NaSr2O6Cl (space group Fm-3m) was studied in DFT (PBEsol), where its volume equals 12 Å³/atom.